Simulation summary

crystal  space group  case  functional  remark  result
clean Si(001)-2×1, with its top layer of P  -  neutral Sn atom on Si's site, A_cell = 2.36 nm²  HSE06-D3(BJ)//r²SCAN+rVV10  r2SCAN+rVV10 missed its lab check  segregation energy from the ninth atomic layer to the second atomic layer (negative if favourable) -0.55 eV; segregation energy from the ninth atomic layer to the third atomic layer (between the dimer rows) (negative if favourable) -0.49 eV; segregation energy from the ninth atomic layer to the fourth atomic layer (between the dimer rows) (negative if favourable) -0.34 eV; segregation energy from the ninth atomic layer to the fourth atomic layer (under a dimer row) (negative if favourable) 0.29 eV; segregation energy from the ninth atomic layer to the sixth atomic layer (negative if favourable) -0.01 eV
pristine W(110)  -  reaction [C5H4N]* + MoO2Cl2 → Cl* + [C5H4N]MoO2Cl* at a full inhibitor layer of pyridine (bound by pyridine → C5H4N* + ½ H2; 4.7 per nm²), less one molecule per cell,, supercell area 1.48 nm², p_gas = 10 Pa  transition-state theory on r²SCAN+rVV10  not checked against measurements; from a constrained structure, not a true saddle; with estimated vibrations  log10 of the prefactor of the reaction from the adsorbed state in s⁻¹ (400 °C) 13.2; log10 of the rate constant of the reaction from the adsorbed state in s⁻¹ (400 °C) 12.2
non-crystalline In–Ga–Zn oxide with [In]:[Ga]:[Zn] = 2:1:1  -  O atom (bonded to 3 In and 1 Zn; 3.15 Å from the defect) at an O vacancy (charge +2; the missing O was bonded to 1 In and 2 Ga; nearest metals In at 2.1 Å, Ga at 2.6 Å, Ga at 2.7 Å, Zn at 3.2 Å and In at 3.3 Å)  r2SCAN  such values missed their lab check; a learned potential made the glass; the sign means little, as η is near 1  quadrupole coupling C_Q of ¹⁷O -2.98 MHz; field-gradient asymmetry η 0.98
H2_ads → 2 H_ads on Ru(10-15) (preadsorbed Cp, 2.4 nm⁻²)  -  slab cell with a surface area of 1.69 nm²  optB88-vdW//rev-vdW-DF2  not checked against measurements; the search may have missed a lower arrangement of the layer  reaction energy (each species adsorbed separately) -0.62 eV
SrMg2Pd  Cmcm, orthorhombic  r2SCAN-optimized geometry with lattice parameters a < c < b  PBEsol  -  ballistic conductance per area (across the (001) plane) 0.542 ×10¹⁵ S/m²; ballistic conductance per area (across the (100) plane) 0.426 ×10¹⁵ S/m²; ballistic conductance per area (across the (010) plane) 0.290 ×10¹⁵ S/m²; ballistic conductance per area (across the (110) plane) 0.435 ×10¹⁵ S/m²; ballistic conductance per area (across the (101) plane) 0.486 ×10¹⁵ S/m²; ballistic conductance per area (across the (011) plane) 0.489 ×10¹⁵ S/m²
gas-phase dissociative electron attachment e⁻ + SnMe3(OiPr) → SnMe3⁻ + OiPr  -  -  r²SCAN-D4//ωB97X-D3(BJ)  not checked against measurements  thermochemical threshold energy at 0 K 1.83 eV
Au (fcc) STGB Σ13 [-111] (431)  -  -  r2SCAN  this method missed its lab check  grain boundary energy 0.41 J/m²; excess volume per area 0.32 Å
SiCH3 adsorbate on Mo(110)  -  -  rev-vdW-DF2  -  net Bader charge on the adsorbate -0.23 e; work function change on adsorption (one adsorbate per 1.12 nm²) -0.26 eV; highest harmonic wavenumber of the adsorbate 3028 cm-1
gas-phase reaction Al(CH3)2Br → Al(CH2)Br + CH4  -  -  transition-state theory on ωB97M(2)//PBE0-D3(BJ) with Lindemann falloff  the same calculation in ωB97M-V missed its lab check on main-group rates  log10 of the rate constant in s⁻¹ (300 °C, in 100 Pa of N2) -18.6
MoS2 monolayer on a polar CuInP2Se6 monolayer  -  2×2 MoS2 on the Cu side of a 1×1 polar layer strained to match, P toward MoS2  optB86b-vdW  not checked against measurements  interlayer binding energy 21.97 meV/Å²; interlayer spacing between the facing atomic planes 3.280 Å; electrostatic potential step (vacuum above minus below) 0.220 V
OH-terminated amorphous Al2O3 (7.2 OH nm⁻²)  -  reaction [C2H5O]* + Hf(NMe2)4 → NMe2* + [C2H5O]Hf(NMe2)3 (Hf(NMe2)4 = tetrakis(dimethylamido)hafnium) at a full inhibitor layer of ethanol (bound by EtOH + OH* → C2H5O* + H2O; 5.4 per nm²), supercell area 1.11 nm², p_gas = 10 Pa  transition-state theory on rev-vdW-DF2//r²SCAN+rVV10  not checked against measurements; from a constrained structure, not a true saddle; in the adsorbed product the ligand only bridges to the surface; one patch of a glass that a learned potential made; the products lie above the transition state; the separated products may be too high; the slab has a lower form; with estimated vibrations  log10 of the net rate per site in s⁻¹, ignoring competing reactions (150 °C) -13.3; log10 of the net rate per site in s⁻¹, ignoring competing reactions (250 °C) -11.8; log10 of the net rate per site in s⁻¹, ignoring competing reactions (350 °C) -10.7
gaseous NbI4⁺  -  singlet, cation of: niobium tetraiodide  ωB97X-D3(BJ)  -  zero-point energy 0.094 eV; lowest harmonic wavenumber 57 cm-1; highest harmonic wavenumber 329 cm-1
OH-terminated amorphous SiO2 (4.1 OH nm⁻²)  -  reaction O-[C4H12NSi]* + Mo(NtBu)2(NMe2)2 → O-Mo(NtBu)2(NMe2)* + [C4H12NSi]NMe2 (Mo(NtBu)2(NMe2)2 = bis(tert-butylimido)bis(dimethylamido)molybdenum) at a full inhibitor layer of bis(dimethylamino)dimethylsilane (bound by SiMe2(NMe2)2 + H* → SiC4H12N* + C2H7N; 2.1 per nm²), less one molecule per cell,, supercell area 1.45 nm², p_gas = 10 Pa  transition-state theory on rev-vdW-DF2//r²SCAN+rVV10  not checked against measurements; one patch of a glass that a learned potential made; the reference layer relaxed to a lower form; the slab has a lower form; with estimated vibrations  log10 of the net rate per site in s⁻¹, ignoring competing reactions (150 °C) -19.9; log10 of the net rate per site in s⁻¹, ignoring competing reactions (250 °C) -17.6; log10 of the net rate per site in s⁻¹, ignoring competing reactions (350 °C) -16.1
gas-phase oxidative addition of CH3OH to MoCl4 to form MoH(CH3O)Cl4  -  -  transition-state theory with Eckart tunneling on r²SCAN-D4//ωB97X-D3(BJ)  the same calculation in ωB97M-V missed its lab check on rates; needs a change of spin, so may be far slower; may be far slower at low pressure; a path in another spin may be far faster  log10 of the rate constant in cm³ molecule⁻¹ s⁻¹ (100 °C, singlet path, high-pressure limit) -36.6; log10 of the rate constant in cm³ molecule⁻¹ s⁻¹ (200 °C, singlet path, high-pressure limit) -31.9; log10 of the rate constant in cm³ molecule⁻¹ s⁻¹ (300 °C, singlet path, high-pressure limit) -28.8; log10 of the rate constant in cm³ molecule⁻¹ s⁻¹ (400 °C, singlet path, high-pressure limit) -26.6
an isolated pair of neutral Ne and Ir atoms  -  lowest electronic state found, relative to the separate atoms  scalar-relativistic CCSD(T)  not checked against measurements; lacks spin-orbit coupling, which matters here  interaction energy (1.1 Å apart) 52.79 eV; interaction energy (1.2 Å apart) 33.01 eV; interaction energy (1.3 Å apart) 20.67 eV; interaction energy (1.4 Å apart) 13.10 eV; interaction energy (1.5 Å apart) 8.304 eV; interaction energy (1.6 Å apart) 5.338 eV
the second transition state in the aqueous cleavage of the In-O bond of In(OH)2(H2O)-OIn(OH)2(H2O) (a cluster model of In2O3) by H2O2 (keeping its O-O bond)  -  3 further explicit waters, etchant at 1 mol/L, a path on which the metal first binds the new group; at this point: 2 H transfers  ωB97M-V/SMD//B3LYP-D4  -  In-O Wiberg bond order (bond to the leaving group) 0.37; intrinsic atomic orbital charge on the central In 1.57 e; intrinsic atomic orbital charge on the leaving O -0.90 e
Si(111) with one H on each top Si atom  -  etch step (*Si)Si(OH)3 + HF(g) → *SiH + SiF(OH)3(g) (HF breaking the last Si-Si back bond; once the site has reacted with 2 H2O), 1.15 nm² slab cell  transition-state theory on HSE06-D3(BJ)//r²SCAN+rVV10  r2SCAN+rVV10 missed its lab check on barriers  log10 of the rate of crossing the barrier in s⁻¹ (from the gas at 1 Torr, per free site, 25 °C) -19.1; log10 of the rate of crossing the barrier in s⁻¹ (from the gas at 1 Torr, per free site, 250 °C) -9.9; log10 of the rate of crossing the barrier in s⁻¹ (from the gas at 1 Torr, per free site, 600 °C) -5.0; log10 of the rate constant of crossing the barrier in s⁻¹ (from the adsorbed state, 25 °C) -16.8; log10 of the rate constant of crossing the barrier in s⁻¹ (from the adsorbed state, 250 °C) -4.4; log10 of the rate constant of crossing the barrier in s⁻¹ (from the adsorbed state, 600 °C) 2.3
hexagonal boron nitride  -  substitutional lead impurity at the boron site (Pb_B)  DD-RSH-CAM  spin-orbit coupling matters here, and is left out; a charge may not be stable; this method missed its lab check  transition level above valence band (-1/-2) 6.65 eV; transition level below conduction band (-1/-2) 0.08 eV
isolated system of one neutral aluminum atom and one neutral bismuth atom  -  lowest potential curve found, separated-atom asymptote set to zero  scalar-relativistic ωB97M-V  not checked against measurements  interaction energy (0.25 Å apart) 10113.4 eV; interaction energy (0.3 Å apart) 6511.8 eV; interaction energy (0.35 Å apart) 4409.9 eV; interaction energy (0.4 Å apart) 3090.9 eV; interaction energy (0.45 Å apart) 2213.2 eV; interaction energy (0.5 Å apart) 1616.0 eV
germanium  -  interstitial germanium (Ge_i), at the measured lattice, charge +1, spin 1/2, about Cs symmetry, nucleus: Ge with 4 Ge at 2.41 to 2.45 Å, 2.41 Å from the atom with the most spin  PBEsol on HSE06 geometries  this charge is never the stable one  net spin on the atom (in its Voronoi cell) 0.047 electrons
SiI3N(CH3)2* → SiI2N(CH3)2* + I* on the Si-terminated (10-11) surface of hexagonal MoSi2  -  -  r²SCAN+rVV10//rev-vdW-DF2  the same calculation in rev-vdW-DF2 missed its lab check; the surface itself rearranges  activation barrier from the adsorbed reactant 0.25 eV; energy of the transition state relative to the gas-phase reactant -0.61 eV
shorted parallel-plate capacitor made of (0001)-oriented WZ GaN and (111)-oriented, tantalum-terminated TaN electrodes  -  film: 8 cation layers, single domain, electrodes: rock-salt TaN strained to film  self-consistent HSE06 on r²SCAN+rVV10 geometries  not checked against measurements; an interface reacted; a band edge is near the Fermi level in r2SCAN+rVV10, so carriers may spill into the film; a hybrid is unreliable in the metal  out-of-plane electric field in the film (negative if it opposes the polarization) -1.8 MV/cm
gas-phase dissociative ionization e⁻ + Ir(C5Me5)(C2H4) → Ir(C5Me5)⁺ + C2H4 + 2 e⁻  -  -  r²SCAN-D4//ωB97X-D3(BJ)  not checked against measurements  thermochemical threshold energy at 0 K 8.71 eV
Al-N scission by HOAc (aqueous, AlN modeled as the cluster Al(OH)2(H2O)-NHAl(OH)2(H2O))  -  3 added explicit waters, c(etchant) = 1 mol/L, via initial addition of the new group to the metal  PBE0-D3(BJ)/SMD//B3LYP-D4  this method missed its lab check; includes the metal's uptake of water; the metal may hold too few waters; forms with a further bridge, which can be much lower, were left out  Gibbs energy of the reactant complex relative to the separated reactants (25 °C) -12.2 kJ/mol; Gibbs energy of the first transition state relative to the separated reactants (Al-O forms, 25 °C) 9.3 kJ/mol; Gibbs energy of the intermediate relative to the separated reactants (with the bond whole and a new group other than water on the metal, 25 °C) -19.6 kJ/mol; Gibbs energy of the second transition state relative to the separated reactants (Al-N breaks and H transfer, 25 °C) 28.5 kJ/mol; Gibbs energy of the product complex relative to the separated reactants (25 °C) -48.9 kJ/mol
InCp adsorbed on fluorinated bixbyite In2O3(111), with 10.1 F per nm²  -  non-dissociative adsorption, θ = 0.56 nm⁻²  r²SCAN+rVV10  not checked against measurements; one of several forms of this termination; a bond of the surface opens  adsorption energy (negative if bound) -1.54 eV
atomic Cu adsorbed on Al-terminated θ-CuAl2(001)  -  -  RPBE//rev-vdW-DF2  the same calculation in rev-vdW-DF2 missed its lab check; the surface itself rearranges  formation energy (against Cu(s)) 0.32 eV
vapor-phase conversion of WF6 and Al(CH3)3 into W(CH3)F5 and Al(CH3)2F by exchange of ligands  -  -  ωB97M-V//ωB97X-D3(BJ)  not checked against measurements  reaction enthalpy at 298 K -29.6 kJ/mol; Gibbs energy of reaction at 100 °C and 1 bar -42.1 kJ/mol; Gibbs energy of reaction at 200 °C and 1 bar -45.4 kJ/mol; Gibbs energy of reaction at 300 °C and 1 bar -48.6 kJ/mol; Gibbs energy of reaction at 400 °C and 1 bar -51.9 kJ/mol
a free-standing (001) film of 6 cation layers cut from antipolar orthorhombic (Pbca) Hf0.5Zr0.5O2  -  indexed on a 10.0 × 5.2 × 5.1 Å cell, Hf and Zr in alternate planes, with 5 H2O taken up on each face per 53 Å² cell  r²SCAN+rVV10  not checked against measurements  mean bond length in cation layer 1 (counted from the surface, mean of both faces) 2.138 Å; mean bond length in cation layer 2 (counted from the surface, mean of both faces) 2.141 Å; mean bond length in cation layer 3 (counted from the surface, mean of both faces) 2.141 Å
gas-phase dissociative electron attachment e⁻ + SH(OMe) → S(OMe)⁻ + H  -  -  r²SCAN-D4//ωB97X-D3(BJ)  not checked against measurements  thermochemical threshold energy at 0 K 1.58 eV
initially clean Ni(100) after adsorption of 4.2 N atoms per nm²  -  reaction NH3(g) → N(surface) + 3/2 H2(g), 0.96 nm² slab cell  RPBE//r²SCAN+rVV10  r2SCAN+rVV10 missed its lab check; its electronic state is in doubt  mean reaction energy (from zero up to this coverage) 0.23 eV
IGZO  P2/m, monoclinic  substitutional platinum impurity at the gallium site (Pt_Ga), cation-ordered cell, minimum-energy defect configuration for every charge state  DD-r²SCAN  not checked against measurements  transition level above valence band (+1/0) 1.73 eV; pressure coefficient of the transition level's height above the valence band (+1/0) -6 meV/GPa; pressure coefficient of the transition level's depth below the conduction band (+1/0) 29 meV/GPa
Mg-doped Σ5 (210)[001] symmetric tilt grain boundary in fcc Cu  -  Cu-site substitution, solute areal density 7.0 nm⁻²  r²SCAN + Landauer transport  this method missed its lab check on pure metals' clean boundaries; may not be converged  specific resistance added to the clean boundary's 0.091 fΩ m²; specific resistance 0.232 fΩ m²; mean electron reflection probability 21.2 %; Landauer conductance per area 0.9126 ×10¹⁵ S/m²